{"formula": "Li2Mo3Ni2O12", "sg": "C2/c", "xc": "r2SCAN+U", "density [g/cm³]": 4.02, "energy above competing phases [meV/atom]": 27, "observed": "Li2Mo3Ni2O12 (Pnma): density 4.36 g/cm³ (single crystal)"}
{"formula": "AgTaO3", "sg": "R-3c", "xc": "r2SCAN", "density [g/cm³]": 9.23, "energy above competing phases [meV/atom]": -1, "cohesive energy [eV/atom]": 6.10, "observed": "AgTaO3 (perovskite type): density 9.244 g/cm³ (X-ray cell volume)"}
{"formula": "Cr2O8Ti", "sg": "C2/m", "xc": "r2SCAN+rVV10", "density [g/cm³]": 3.24, "energy above competing phases [meV/atom]": 1, "cohesive energy [eV/atom]": 5.36}
{"formula": "ordered HgTe0.75Se0.25", "sg": "Pmn21", "xc": "r2SCAN+rVV10", "density [g/cm³]": 7.89, "energy above competing phases [meV/atom]": 16, "cohesive energy [eV/atom]": 1.82, "states at Fermi level [per eV per atom]": 0.00}
{"formula": "Be2C2Si", "sg": "P42/nmc", "xc": "r2SCAN+rVV10", "density [g/cm³]": 2.85, "cohesive energy [eV/atom]": 5.72}
{"formula": "Ti3GeSi2", "sg": "Cmcm", "xc": "r2SCAN", "density [g/cm³]": 4.98, "energy above competing phases [meV/atom]": 24, "cohesive energy [eV/atom]": 5.27, "states at Fermi level [per eV per atom]": 0.30}
{"formula": "Mn15O16", "sg": "Cmmm", "xc": "r2SCAN+U", "density [g/cm³]": 5.19, "energy above competing phases [meV/atom]": 16}
{"formula": "K2CuV2O6(O2)", "sg": "P21", "xc": "r2SCAN+U", "density [g/cm³]": 2.92, "energy above competing phases [meV/atom]": 73}
{"formula": "NRe2", "sg": "P63/mmc", "case": "no spin", "xc": "r2SCAN", "density [g/cm³]": 18.74, "cohesive energy [eV/atom]": 6.68, "states at Fermi level [per eV per atom]": 0.333}
{"formula": "manganese mononitride", "sg": "I4/mmm", "xc": "r2SCAN", "density [g/cm³]": 5.63, "energy above competing phases [meV/atom]": 101, "cohesive energy [eV/atom]": 4.50, "states at Fermi level [per eV per atom]": 0.29}
{"formula": "Be2Pt3Th", "sg": "P6/mmm", "xc": "r2SCAN", "density [g/cm³]": 14.93, "energy above competing phases [meV/atom]": 8, "cohesive energy [eV/atom]": 6.09, "states at Fermi level [per eV per atom]": 0.38}
{"formula": "Be4As2O", "sg": "I-42d", "xc": "r2SCAN+rVV10", "density [g/cm³]": 3.41, "energy above competing phases [meV/atom]": 242, "cohesive energy [eV/atom]": 4.25}
{"formula": "WNi8Sb", "sg": "R-3m", "xc": "r2SCAN", "density [g/cm³]": 10.91, "energy above competing phases [meV/atom]": 103, "cohesive energy [eV/atom]": 4.75, "states at Fermi level [per eV per atom]": 0.64}
{"formula": "IPaS2", "sg": "Cmcm", "xc": "r2SCAN+rVV10", "density [g/cm³]": 6.67, "energy above competing phases [meV/atom]": 40, "cohesive energy [eV/atom]": 5.14}
{"formula": "Hg2K2MgS4", "sg": "Ibam", "xc": "r2SCAN+rVV10", "density [g/cm³]": 4.59, "energy above competing phases [meV/atom]": 3, "cohesive energy [eV/atom]": 2.94}
{"formula": "IrTa", "sg": "P4/mmm", "xc": "r2SCAN", "density [g/cm³]": 19.58, "energy above competing phases [meV/atom]": 1, "cohesive energy [eV/atom]": 8.19, "states at Fermi level [per eV per atom]": 0.68}
{"formula": "O4PbZn2", "sg": "R-3", "xc": "r2SCAN", "density [g/cm³]": 6.62, "cohesive energy [eV/atom]": 3.70}
{"formula": "ordered Hg0.8Cd0.2Te", "sg": "P21", "xc": "r2SCAN+rVV10", "density [g/cm³]": 6.88, "energy above competing phases [meV/atom]": 43, "cohesive energy [eV/atom]": 1.87}
{"formula": "Ag5In4Li5O20Sc6", "sg": "C2/m", "xc": "r2SCAN", "density [g/cm³]": 5.49, "energy above competing phases [meV/atom]": 52, "cohesive energy [eV/atom]": 5.14}
{"formula": "Ag2As3Li7", "sg": "P63/mcm", "xc": "r2SCAN+rVV10", "density [g/cm³]": 4.11, "energy above competing phases [meV/atom]": 14, "cohesive energy [eV/atom]": 2.86}
{"formula": "RhBi2", "sg": "I4/mmm", "xc": "r2SCAN+rVV10", "density [g/cm³]": 11.96, "energy above competing phases [meV/atom]": 101, "cohesive energy [eV/atom]": 3.73, "states at Fermi level [per eV per atom]": 0.52, "observed": "RhBi2 (arsenopyrite, P21/c): density 11.86 g/cm³ (298 K)"}
{"formula": "Mn5Ga2B2", "sg": "Cmce", "xc": "r2SCAN", "density [g/cm³]": 7.00, "energy above competing phases [meV/atom]": 91, "cohesive energy [eV/atom]": 4.03, "states at Fermi level [per eV per atom]": 0.32}
{"formula": "Li5Mo7N12", "sg": "Pm", "xc": "r2SCAN", "density [g/cm³]": 6.47, "energy above competing phases [meV/atom]": -3, "cohesive energy [eV/atom]": 5.14, "states at Fermi level [per eV per atom]": 0.13}
{"formula": "Nb2Ru", "sg": "P-3m1", "xc": "r2SCAN", "density [g/cm³]": 9.71, "cohesive energy [eV/atom]": 6.52, "states at Fermi level [per eV per atom]": 0.656}